Calculated properties

| Crystal | Symmetry | Case | Functional | Remark | Result | observed |
|---|---|---|---|---|---|---|
| Na2AgF3 | Immm | - | PET-MAD-S 1.6 (machine-learned potential) | - | E_f -2.35 eV/atom | - |
| Au4AgIn | C2/m | +1.6% [001] uniaxial strain | LDA | - | average DOS within approximately ±0.2 eV of the Fermi level 0.330 states/eV per atom; strain energy 0.425 meV atom⁻¹; uniaxial normal stress (compression negative) 0.119 GPa | - |
| NbTi2Mo | Fm-3m | - | PET-MAD-S 1.6 (machine-learned potential) | - | E_f 0.02 eV/atom | - |
| Ba3As3P3N8O6 | P1 | - | SevenNet-0 (machine-learned potential) | - | E_f -1.24 eV/atom | - |
| Y3PtAl3Sn2 | P-62m | - | r2SCAN | - | E_f -0.88 eV/atom | - |
| Au2AgAl | Immm | - | LDA | - | average DOS within approximately ±0.2 eV of the Fermi level 0.282 states/eV per atom; Fermi velocity averaged over the Fermi surface 10.46 10⁵ m/s | - |
| hexagonal perovskite Ba5Ta4O15 | - | (0001) biaxial strain, ε = +1% | r2SCAN | - | lowest ω_opt(Γ) (< 0 if imaginary) 61.37 cm^-1; direction-averaged optical dielectric constant 4.377; zero-frequency electronic refractive index (directional average) 2.092; optical birefringence (extraordinary minus ordinary) -0.118 | - |
| BaCdS2 | R-3m | - | RS-DDH | - | calculated band gap 3.91 eV | - |
| NaCa2BiO | P4/mmm | - | B3PW91 | - | calculated band gap 1.77 eV | - |
| AlMo5 | Cmmm | - | EAM (force field) | - | K0 198 GPa | - |
| LaBiAl2O6 | R3 | - | CAM-B3LYP+SOC | - | volume 11.0 Å³/atom | - |
| TiTa2W3 | P4/mmm | - | optB86b-vdW | - | average DOS within approximately ±0.2 eV of the Fermi level 1.056 states/eV per atom | - |
| CdZn2STe2 | C222 | - | PBEsol | - | Debye characteristic temperature from elastic data 230.6 K | - |
| HfFeNiSi2 | I-4m2 | -0.8% [001] uniaxial strain | PBEsol | - | average DOS within approximately ±0.2 eV of the Fermi level 0.591 states/eV per atom; strain energy 0.759 meV atom⁻¹; uniaxial normal stress (compression negative) -1.977 GPa | - |
| NaIO3 | Pmn2_1 | - | HLE17 | - | strong optical absorption onset E_onset at 10 μm⁻¹ 3.126 eV; reflectance at 589 nm 12.06 %; index of refraction n for 589 nm light 2.064; extinction coefficient k at 589 nm 0.000; index of refraction n for 193 nm light 1.525; extinction coefficient k at 193 nm 0.868 | NaIO3 (orthorhombic, Pnma): refractive index = 1.58 (at 589 nm, least principal value) |
| Rb2SeI6 | Fm-3m | - | PBEsol | doubtful | direction-averaged optical dielectric constant 7.441; zero-frequency electronic refractive index (directional average) 2.728 | - |